Simulation summary

TaW2Mo2C5 (P3m1), P3m1 order with 17% unlike pairs by DFT (PBEsol) → average volume per atom 10.4 A^3/atom
Ag2Nb3S6Te (Amm2, orthorhombic) by PET-OMAD-S (machine-learned potential) → average volume per atom 19.0 A^3/atom